gallium aluminum arsenide (Ga5AlAs6) in R3, biaxial ε∥ = +3.6%, (0001) plane | r2SCAN meta-GGA | cell volume per atom: 24.2 Å^3/atom